[RPBE-D3//r²SCAN+rVV10] hydroxylated α-Al2O3(0001) (15.3 bridging OH per nm²) with adsorbed WOCl4, molecularly adsorbed at 0.73 per nm² (remark: not checked against measurements; a bond of the surface opens): electronic adsorption energy ΔE_ads, exothermic negative = -1.06 eV
[RPBE-D3//r²SCAN+rVV10] W(CO)6 adsorbed on amorphous HfO2 with 6.7 OH per nm², coverage 0.84 per nm², intact (remark: not checked against measurements; one small patch, and a learned potential made the glass): electronic adsorption energy ΔE_ads, exothermic negative = -0.74 eV
[RPBE-D3//r²SCAN+rVV10] SiCl4 on GaAs(110) with every top Ga capped by one OH and every top As capped by one H, molecularly adsorbed at 0.74 per nm² (remark: not checked against measurements; the surface is metastable, as it has a lower form; at best metastable, as a reacted form is lower in r2SCAN+rVV10): electronic adsorption energy ΔE_ads, exothermic negative = -0.34 eV
[RPBE//rev-vdW-DF2] Ru(chd)(CO)3 adsorbed on Ru(0001) precovered with 10.1 H per nm², 1.59 nm² cell, chd: 1,3-cyclohexadiene (remark: the same calculation in rev-vdW-DF2 missed its lab check on clean surfaces; the search may have missed a lower arrangement of the layer): adsorbate binding energy (negative = attractive) = -0.49 eV, coverage-induced change in adsorption energy from the clean surface (positive if weaker) = 0.71 eV
[optB88-vdW//rev-vdW-DF2] atomic F adsorbed on Al-terminated RuAl(100) precovered with 5.6 CH3 per nm², 1.07 nm² cell (remark: the same calculation in rev-vdW-DF2 missed its lab check on clean surfaces): adsorbate binding energy (negative = attractive) = -5.59 eV, coverage-induced change in adsorption energy from the clean surface (positive if weaker) = 0.38 eV
[optB88-vdW//rev-vdW-DF2] TiF3 adsorbed on the Al-terminated (110) surface of γ-TiAl (remark: the same calculation in rev-vdW-DF2 missed its lab check): adsorbate binding energy (negative = attractive) = -2.74 eV, E_form (ref. Ti(s), HF(g), H2(g)) = -6.20 eV
[rev-vdW-DF2] SiH2Br2 adsorbate on (021)-oriented C49 TiSi2 terminated by its Si plane (lattice constants a < c < b) (remark: this method missed its lab check; some starts fell apart, so it may be short-lived): adsorbate binding energy (negative = attractive) = -0.40 eV, E_form (ref. HBr(g), SiH4(g), H2(g)) = -1.92 eV
[ωB97M-V//r²SCAN+rVV10] NH3 on β-Si3N4(0001) with 6.0 Cl and 6.0 NH per nm², molecularly adsorbed at 0.67 per nm² (remark: not checked against measurements): electronic adsorption energy ΔE_ads, exothermic negative = -0.19 eV
[HSE06-D3//r²SCAN+rVV10] (3-aminopropyl)triethoxysilane adsorbed on α-cristobalite SiO2(101) with 2.4 OSiMe3 and 2.4 OH per nm², molecularly adsorbed at 0.61 per nm² (remark: not checked against measurements; one of several forms of this termination): electronic adsorption energy ΔE_ads, exothermic negative = -1.44 eV
[optB88-vdW//rev-vdW-DF2] C2H2 adsorbed on the Si-terminated HfSi(210) surface (b < c < a) (remark: the same calculation in rev-vdW-DF2 missed its lab check): adsorbate binding energy (negative = attractive) = -2.29 eV, ΔE_form (ref. CH4(g) and H2(g)) = 2.14 eV
[rev-vdW-DF2] Hf(MeCp)2Me(OMe) adsorbed on Mo(110), with half a layer of O in threefold hollows (2×1), molecularly adsorbed at 0.55 per nm² (remark: not checked against measurements; at best metastable, as a reacted form is lower in r2SCAN+rVV10): electronic adsorption energy ΔE_ads, exothermic negative = -1.44 eV
[rev-vdW-DF2//r²SCAN+rVV10] AlCl3 adsorption on fluorinated bixbyite Y2O3(111), bridging F coverage 3.1 nm⁻², molecularly adsorbed at 0.52 per nm² (remark: not checked against measurements; counts from the monomer, though the vapour can be largely dimers): electronic adsorption energy ΔE_ads, exothermic negative = -3.18 eV